formula; space group; method; average interband ε₂ between 800 and 2500 nm
ZrTi₂PdN; P4/mmm, No. 123; DFT (r2SCAN); 30